| formula | symmetry | case | functional | remark | result |
|---|---|---|---|---|---|
| H-terminated Si(100)-(2×1), one H per surface dimer atom | - | SiCl4 adsorbed, 1.18 nm² cell | HSE06-D3(BJ)//r²SCAN+rVV10 | not checked against measurements | molecular ΔE_ads (negative for binding) -0.46 eV |
| the reaction HCN* → CH* + N* on Al/Sc-terminated Al3Sc(111) | - | - | rev-vdW-DF2 | not checked against measurements | reaction energy at infinite separation of the adsorbed species -0.53 eV |
| hydrogenated amorphous silicon, with 10% H (modelled as H12Si108) | - | one H2O molecule, at one cell's bottleneck, in a ring of 8 Si atoms, centred 1.77 Å from the nearest atom of the undisturbed glass, closest contact O to Si 1.91 Å, at the transition state | r²SCAN+rVV10 | a learned potential made the glass; bonds of the glass change; for the intact gas, which may also react with the glass; a lower path may be missing | maximum guest harmonic frequency in the frozen-host approximation 3070 cm^-1; 2nd largest harmonic wavenumber of the guest species with the host immobilized 2990 cm^-1; 3rd highest harmonic frequency of the guest (host atoms fixed) 1410 cm^-1; harmonic wavenumber ν̃ of the 4th highest guest mode in a rigid glass matrix 780 cm^-1; harmonic wavenumber ν̃ of the 5th highest guest mode in a rigid glass matrix 630 cm^-1; harmonic wavenumber ν̃ of the 6th highest guest mode in a rigid glass matrix 410 cm^-1 |
| cubic Cu | Fm-3m | substitutional Ag-Cl pair (both on Cu sites), 108-site supercell | PBEsol on rescaled r²SCAN geometries | the same calculation in r2SCAN missed its lab check on indium's pairs in Cu and Ag | binding energy (most stable structure identified, positive for attraction and negative for repulsion) 0.082 eV |
| monoclinic HfO2 | - | interstitial molybdenum atom (Mo_{i}), charge +1, spin 1/2, about C1 symmetry, nucleus: Hf with 7 O at 2.04 to 2.26 Å, 4.93 Å from the atom with the most spin | DD-PBE0 on HSE06 geometries | hardly checked against measurements for such a metal; the isotropic part lacks core polarization | isotropic hyperfine coupling constant of ¹⁷⁷Hf 14.7 MHz; axial hyperfine constant b of hafnium-177 with A∥ = a + 2b 0.91 MHz |
| Pbcn Hf0.5Zr0.5O2 (011) slab in vacuum (8 cation layers) | - | indexed on a 4.9 × 5.7 × 5.2 Å cell, Hf and Zr in alternate planes, bare | r²SCAN+rVV10 | not checked against measurements; the k-mesh can miss a band edge | higher of the two faces' vacuum levels minus the valence band edge energy 7.39 eV; ionisation energy on the lower-vacuum-level side 7.12 eV; electron affinity χ on the side with the higher vacuum level 2.95 eV; electron affinity (E_vac − E_C), lower-E_vac surface 2.67 eV; theoretical E_gap (counting any surface states) 4.45 eV |
| gaseous CrOCl2 | - | name: dichlorooxochromium | binary-encounter-Bethe (BEB) theory on Hartree-Fock orbitals with an ωB97M-V threshold | not checked against measurements; its ionization threshold is unsure; Hartree-Fock's electronic state may differ from DFT's | ⟨σ_ion v⟩ for Maxwellian electrons at kT_e = 2 eV 1.5e-16 m³/s; ⟨σ_ion v⟩ for Maxwellian electrons at kT_e = 3 eV 1.5e-15 m³/s; ⟨σ_ion v⟩ for Maxwellian electrons at kT_e = 5 eV 1.1e-14 m³/s; ⟨σ_ion v⟩ for Maxwellian electrons at kT_e = 10 eV 6.5e-14 m³/s |
| the aqueous cleavage of the Si-N bond of Si(NH2)2(OH)-NHSiH3 (a cluster model of silicon nitride) by HCl | - | 3 further explicit waters, etchant at 1 mol/L, its parts already together, associative path | ωB97M-V/SMD//B3LYP-D4 | this method missed its lab check; probably overstates the barrier, as another protonated group would leave first; ωB97M-V's Si-N barriers are far below those from measured etch rates | largest free energy barrier at 25 °C measured from the reactants or any preceding minimum 103.0 kJ/mol; log10 of the per-bond transition state theory rate in s⁻¹ at 25 °C with 1 M preformed etchant complex -5.3 |
| HF-assisted reaction of H2O with Si(OSiH3)3-F (a fluorinated SiO2 model cluster) that breaks the Si-F bond in aqueous solution | - | 3 further explicit waters, etchant at 1 mol/L, associative path | PBE0-D3(BJ)/SMD//B3LYP-D4 | this method missed its lab check | largest free energy barrier at 25 °C measured from the reactants or any preceding minimum 83.4 kJ/mol; log10 of the pseudo-first-order Eyring rate constant per bond in s⁻¹ at 25 °C and 1 mol/L etchant -1.8 |
| orthorhombic Zn5Rb2Sb4 | Cmcm | r2SCAN structure, axes b < a < c | DFT (PBEsol) | without dispersion, so weakly bound layers or chains may lie too far apart; its Fermi surface is small, so slight doping could change this greatly; it has a gap, or nearly one, in some functional, so may be no metal | G/A (ballistic) across (111) 0.0341 ×10¹⁵ S/m² |
| isolated neutral Cs–Lu atom pair | - | lowest electronic state found, spin-unrestricted | scalar-relativistic Hartree-Fock | unlike r2SCAN's | number of unpaired electrons (n_α − n_β) at r = 1.6 Å 2 |
| RuHCl3* on Al-terminated RuAl(100) | - | - | RPBE//rev-vdW-DF2 | the same calculation in rev-vdW-DF2 missed its lab check | E_form (ref. Ru(s), HCl(g), H2(g)) -3.38 eV |
| clean W(110) | - | reaction Hf(NMe2)4 → Hf(NMe2)3* + NMe2* (Hf(NMe2)4 = tetrakis(dimethylamido)hafnium) at a full inhibitor layer of benzaldehyde (bound by benzaldehyde → C7H5O* + ½ H2; 2.0 per nm²), 1.48 nm² cell | r²SCAN+rVV10 | not checked against measurements; the inhibitors move aside, over an unknown barrier | reaction energy to the adsorbed products, relative to the separated reactants -1.83 eV |
| Al–I bond-breaking step Al[MeC(NMe)2]I2* → Al[MeC(NMe)2]I* + I* on CoAl(110) (mixed Al/Co termination) | - | Me-amd: N,N'-dimethylacetamidinate | harmonic transition-state theory on RPBE//rev-vdW-DF2 | a bond is so stretched that an adsorbate may be little more than its pieces | log₁₀(k_−1/s⁻¹), reverse step, per site with θ = 1 for each reacting adsorbate, T = 300 °C 7.4 |
| Ir(CH2CHCH2)(CO)(ads) → Ir(CH2CHCH2)(ads) + CO(ads) on mixed-terminated (Al/Ir) IrAl(110) | - | - | optB88-vdW//rev-vdW-DF2 | this method puts whole depositions too far uphill | reaction energy at infinite separation of the adsorbed species 0.00 eV |
| Si-site Al at the coincidence heterointerface of CoSi2(111) (Si termination) with Ti(0001) | - | one solute atom per 0.86 nm², matched at 7:12 surface cells, rotated by 10.9°, Ti strained by -2.2% and -2.2% | RPBE | the same calculation in r2SCAN missed its lab check; an idealized interface, with no sites tried inside the Ti; the partner has distorted; the fracture surfaces are metastable; the interface was relaxed in a higher electronic state; the conductor would break within itself first | solute-induced change in the work of separation per solute atom in the Rice-Wang model, solute on the CoSi2 side after fracture (negative = embrittling) 0.22 eV |